## a-InGaZnO4 at a low density of 5.24 g/cm³, O atom (of a hydroxyl; neighbours Ga at 1.94 Å (which has 4 O), Zn at 2.11 Å (4 O), In at 2.24 Å (6 O); H at 0.974 Å; 0.97 Å from the defect) at interstitial H (charge +1; as a hydroxyl; nearest metals Ga at 2.3 Å, Zn at 2.6 Å, In at 2.6 Å, Zn at 3.1 Å and Zn at 3.4 Å)
HSE06 ΔSCF on r²SCAN geometries results
remark: a learned potential made the glass; without the cell's charged background, about 0.2 eV higher per unit of positive charge
O 1s core-level shift (CLS) from the mean O binding energy in the pristine film: 2.28 eV